First-principles data

Al$_4$Ga$_2$InScO$_{12}$ (P1) was studied in PBE (remark: doubtful: it includes the strain energy of another functional's geometry), where its InGaAl$_2$O$_6$–ScGaAl$_2$O$_6$ mixing energy (Cm endmembers as reference) equals 2.880 meV/atom.